DFT results

We ran DFT (PBEsol) on the band of the O-H stretch of hydrogen-bonded OH bonded to two Al (the lower in wavenumber of 2 such; one mode per cell) at the reacting site before the step O-SiMe3* + Al2Me6 → O-Al2Me5* + SiMe4 (earlier: SiMe3(NMe2) binds at O-H and loses NMe2 as HNMe2) on hydroxylated α-Al₂O₃(0001) slab bearing 15.3 bridging OH per square nanometer of surface (1.4 nm² per periodic cell) (remark: not checked against measurements) and found that its I_IR per cell (E ⊥ surface) is 0.0 km/mol. We ran r2SCAN+rVV10 on the band of the antisymmetric deformation of SiH3 bonded to Si (4 modes per cell) at the reacting site after the step Si2H6(g) → SiH3* + SiH3* (at the two atoms of one dimer (bare Si and bare Si)) on H/Si₀.₇₅Ge₀.₂₅(001)-(2×1) (covered except at the reacting site) (2.4 nm² per periodic cell) (remark: not checked against measurements; the product may have lower forms) and found that its I_IR per cell (E ⊥ surface) is 4.7 km/mol. When the band of the antisymmetric N-H stretch of weakly hydrogen-bonded NH2 bonded to Si (one mode per cell) at the reacting site after the step N-H* + RuCp2 → N-Ru(C5H5)* + CpH on β-Si₃N₄(0001) (NH₂: 6.0 nm⁻², NH: 6.0 nm⁻²) (1.5 nm² per periodic cell) is calculated with rev-vdW-DF2 (remark: not checked against measurements; the product may have lower forms), the I_IR per cell (E ⊥ surface) is 10 km/mol. When the band of the antisymmetric C-H stretch of CH3 bonded to Al (4 modes per cell) at the reacting site after the step O-H* + AlMe3 → O-AlMe2* + CH4 on amorphous InGaZnO₄ with a surface OH density of 6.9 nm⁻² (1.2 nm² per periodic cell) is calculated with rev-vdW-DF2 (remark: not checked against measurements; one small patch, and a learned potential made the glass; the product may have lower forms), the I_IR per cell (E ⊥ surface) is 20 km/mol. We ran DFT (PBEsol) on the band of the rock of CH3 bonded to C (mixed with the rock of CH3 bonded to N; C-C stretch of CH3 bonded to C; the higher in wavenumber of 2 such; 4 modes per cell) at the reacting site after the step O-H* + Hf(NEtMe)4 → O-Hf(NEtMe)3* + HNEtMe on OH/H-terminated Ge(100)-(2×1) (one of each per dimer, all OH on the same side of the dimer row) (1.3 nm² per periodic cell) (remark: not checked against measurements; the product may have lower forms; rough, from few k-points) and found that its IR intensity per cell summed over both in-plane directions is 29 km/mol. When the band of the bend of OH bonded to Si (mixed with the Si-O stretch of OH bonded to Si; motion of the slab's own bonds; one mode per cell) at the reacting site after the step O-MoOCl3* + H2S → O-MoOCl2(SH)* + HCl (earlier: MoOCl4 binds at O-H and loses Cl as HCl) on hydroxylated α-cristobalite SiO₂(101) (single silanols, 4.9 OH/nm²) (1.6 nm² per periodic cell) is calculated with DFT (PBEsol) (remark: not checked against measurements; the product may have lower forms; less sure, as it couples to atoms that were held), the I_IR per cell (E ⊥ surface) is 34 km/mol. When the band of the antisymmetric deformation of CH3 bonded to C (mixed with the C-O stretch of O bonded to C and Ir; 9 modes per cell) at the reacting site after the step Si-H* + Ir(acac)3 → Si-Ir(acac)2* + Hacac on H/Si(100)-(2×1) at 1 ML coverage (one H on each dimerized Si) (1.2 nm² per periodic cell) is calculated with r2SCAN+rVV10 (remark: not checked against measurements; the product may have lower forms), the I_IR per cell (E ⊥ surface) is 33 km/mol. We ran rev-vdW-DF2 on the band of the antisymmetric deformation of CH3 bonded to Si (mixed with the umbrella of CH3 bonded to N; 6 modes per cell) at the reacting site after the step SiMe3(NMe2) → SiMe3* + NMe2* on adsorbate-free Cu(110) (1.1 nm² per periodic cell) (remark: not checked against measurements; the product may have lower forms) and found that its I_IR per cell (E ⊥ surface) is 1.4 km/mol. When the band of the bend of NH bonded to three Al (the lower in wavenumber of 2 such; one mode per cell) at the reacting site before the step N-H* + MoO2Cl2 → N-MoO2Cl* + HCl on NH₂/H-terminated AlN(101̄0) (one NH₂ on each surface Al, one H on each surface N) (0.9 nm² per periodic cell) is calculated with rev-vdW-DF2 (remark: not checked against measurements), the I_IR per cell (E ⊥ surface) is 0.6 km/mol. When the band of the antisymmetric Mo-Cl stretch of Cl bonded to Co and Mo (one mode per cell) at the reacting site after the step MoCl5 → MoCl4* + Cl* on bare Co(0001) (0.8 nm² cell) is calculated with r2SCAN+rVV10 (remark: not checked against measurements; the product may have lower forms), the I_IR per cell (E ⊥ surface) is 0.0 km/mol. We ran r2SCAN+rVV10 on the band of the wag of CH2 bonded to C and two Mo (mixed with the wag of CH2 bonded to C and three Mo; one mode per cell) at the reacting site after the step Et* → CH2=CH2* + H* (earlier: Et is adsorbed alone) on bare Mo(110) (1.1 nm² cell) (remark: not checked against measurements; the product may have lower forms) and found that its I_IR per cell (E ⊥ surface) is 3.4 km/mol. We ran r2SCAN+rVV10 on the band of the bend of OH bonded to two Hf (mixed with the Hf-O stretch of OH bonded to two Hf; the 4th highest in wavenumber of 4 such; one mode per cell) at the reacting site after the step O-H* + HfCl4 → O-HfCl3* + HCl on amorphous HfO₂ with a surface OH density of 6.7 nm⁻² (1.2 nm² per periodic cell) (remark: not checked against measurements; one small patch, and a learned potential made the glass; the product may have lower forms) and found that its I_IR per cell (E ⊥ surface) is 16 km/mol. We ran rev-vdW-DF2 on the band of the symmetric Si-C stretch of CH3 bonded to Ru and Si (one mode per cell) at the reacting site before the step Cl* + SiMe3* → SiMe3Cl (earlier: SiMe3Cl dissociates at its bond to Cl) on adsorbate-free Ru(0001) (1.0 nm² per periodic cell) (remark: not checked against measurements) and found that its I_IR per cell (E ⊥ surface) is 0.8 km/mol. When the band of the C-H stretch of CH3 bonded to N (the lower in wavenumber of 2 such; one mode per cell) at the reacting site after the step SiMe3(NMe2) → SiMe3* + NMe2* on pristine m-ZrO₂(1̄11) surface (1.3 nm² per periodic cell) is calculated with DFT (PBEsol) (remark: not checked against measurements; the product may have lower forms; rough, from few k-points), the IR intensity per cell summed over both in-plane directions is 51 km/mol. We ran r2SCAN+rVV10 on the band of the Si-O stretch of OH bonded to Si (mixed with the bend of OH bonded to Si; motion of the slab's own bonds; the higher in wavenumber of 2 such; one mode per cell) at the reacting site before the step O-H* + Hf(NMe2)4 → O-Hf(NMe2)3* + HNMe2 on Si₀.₅Ge₀.₅(100) with OH at each dimer's Si site and H at its Ge site, arranged on alternate sides of the dimer row (1.2 nm² per periodic cell) (remark: not checked against measurements; one random arrangement of the alloy) and found that its I_IR per cell (E ⊥ surface) is 0.8 km/mol. We ran r2SCAN+rVV10 on the band of the bend of OH bonded to three La (the 4th highest in wavenumber of 4 such; one mode per cell) at the reacting site after the step O-H* + O-HfCl3* → (O)2HfCl2* + HCl (earlier: HfCl4 binds at O-H and loses Cl as HCl) on hydroxylated (0001) surface of hexagonal La₂O₃ with 10.0 OH groups per square nanometer (1.2 nm² per periodic cell) (remark: not checked against measurements; one of several forms of this termination; the product may have lower forms; less sure, as it couples to atoms that were held) and found that its I_IR per cell (E ⊥ surface) is 9.4 km/mol.